DFT results

Q: What does r2SCAN+rVV10 give for an isolated W adatom on Cu(100) with 25% Mn in the top layer (remark: this method missed its lab check on metal adatoms; the adatom is metastable, as it's lower once it enters or rearranges the surface; functionals disagree on its spin; the added element's arrangement is assumed)?
A: The atomic adsorption energy with respect to the isolated atom (negative means binding) is -4.081 eV.

Task: estimate the RPBE result for one Mo atom adsorbed on the Co(0001) slab with an applied equibiaxial tensile strain of 3% (remark: the same calculation in r2SCAN+rVV10 missed its lab check on metal adatoms; functionals disagree on its spin).
Answer: atomic adsorption energy with respect to the isolated atom (negative means binding) -3.482 eV

Task: estimate the r2SCAN+rVV10 result for a Mo adatom on Rh(110) (remark: this method missed its lab check on metal adatoms; the adatom is metastable, as it's lower once it enters or rearranges the surface; the slab's magnetism may be an artefact).
Answer: atomic adsorption energy with respect to the isolated atom (negative means binding) -5.244 eV

Task: estimate the r2SCAN+rVV10 result for an isolated Ru adatom on Mo(110) with 25% Ta in the top layer (remark: this method missed its lab check on metal adatoms; the added element's arrangement is assumed).
Answer: atomic adsorption energy with respect to the isolated atom (negative means binding) -6.231 eV